orthorhombic Sb2Se3 (diantimony triselenide) (Pnma); r2SCAN with independent particles and HSE06's gap, where absorption reaches 1 per μm; threshold energy hν for an absorption coefficient of 1 per micron 1.41 eV
trigonal K3V3O8 (P-3m1), gap: HSE06, wavelength: 589, thickness: 500; r2SCAN+U with independent particles and HSE06's gap, where absorption reaches 1 per μm; threshold energy hν for an absorption coefficient of 1 per micron 2.92 eV
triclinic AgCu6VMo5O24 (P1); r2SCAN+U with independent particles and r2SCAN+U's gap, where absorption reaches 1 per μm; threshold energy hν for an absorption coefficient of 1 per micron 0.68 eV
TaO(PO4) (Pnma); r2SCAN with independent particles and HSE06's gap, where absorption reaches 1 per μm; threshold energy hν for an absorption coefficient of 1 per micron 4.65 eV
wurtzite-derived Zn2PN3; r2SCAN with independent particles and HSE06's gap, where absorption reaches 1 per μm (remark: by direct transitions alone, 0.90 eV above the indirect gap); threshold energy hν for an absorption coefficient of 1 per micron 5.05 eV